- Cs₂WO₄ (space group Pnma): r²SCAN magnetic moment per atom 0.0 μB per atom
- Li₃CaH₅ (space group Cmcm): PBE magnetic moment per atom 0.0 μB per atom
- TiSeS (space group P2₁/m): rev-vdW-DF2 magnetic moment per atom 0.0 μB per atom
- Tc₂Al₂GeSi (space group C2): r²SCAN magnetic moment per atom 0.0 μB per atom
- Al₃WN₅ (space group P1): r²SCAN magnetic moment per atom 0.0 μB per atom
- Pt₃Cu₂Zn (space group P3̄m1): r²SCAN magnetic moment per atom 0.0 μB per atom
- Cs₆Gd₄O₉ (space group P3̄m1): r²SCAN magnetic moment per atom 0.0 μB per atom
- Sr₃MgTa₂O₉ (space group P3̄c1): r²SCAN magnetic moment per atom 0.0 μB per atom
- BaNi2Ge2 (space group I4/mmm): r²SCAN magnetic moment per atom 0.0 μB per atom
- RbSnBr₃ (space group P4/mbm): r2SCAN+rVV10 magnetic moment per atom 0.0 μB per atom
- K₂ZnP₂O₆ (space group P4̄2₁m): r²SCAN magnetic moment per atom 0.0 μB per atom
- RbSb(BO₃)₂ (space group R3̄): r²SCAN magnetic moment per atom 0.0 μB per atom
- Ba₂CrO₄ (space group Pnma): r2SCAN+U magnetic moment per atom 0.0 μB per atom
- CdSn2Cl6 (space group R-3m): r2SCAN+rVV10 magnetic moment per atom 0.0 μB per atom
- Na₃BS₃ (space group C2/c): r2SCAN+rVV10 magnetic moment per atom 0.0 μB per atom
- Ti₂CP₂ (space group R3̄m): r²SCAN magnetic moment per atom 0.0 μB per atom